PuRu3B2 (space group P6/mmm) / HSE06 / net magnetization 0.7 μ_B/atom
trigonal CrMo₄Ni (space group P3m1), lattice parameters set to WMo₄Ni values / vdW-DF2 / net magnetization 0.2 μ_B/atom
hexagonal PtCo₃Ge₂ (space group P-6m2) / PBEsol / net magnetization 0.2 μ_B/atom
LiY2RuO6 (space group C2/m), at 10 GPa / HSE06 / net magnetization 0.3 μ_B/atom